Within CCSD(T)//PBE0-D3(BJ), the gas-phase reaction [AlCl2(SH)]2 → 2 AlCl2(SH) (remark: not checked against measurements) is found to have a dissociation enthalpy at 298 K of 163.8 kJ/mol.
the gas-phase reaction [Sb(OSiMe3)3]2 → 2 Sb(OSiMe3)3 was studied in ωB97M-V//PBE0-D3(BJ) (remark: not checked against measurements; the dimer is a loose pair), where its dissociation enthalpy at 298 K equals 70.9 kJ/mol, its Gibbs energy of reaction at 298 K and 1 bar equals -1 kJ/mol, its Gibbs energy of reaction at 500 K and 1 bar equals -53 kJ/mol and its Gibbs energy of reaction at 700 K and 1 bar equals -103 kJ/mol.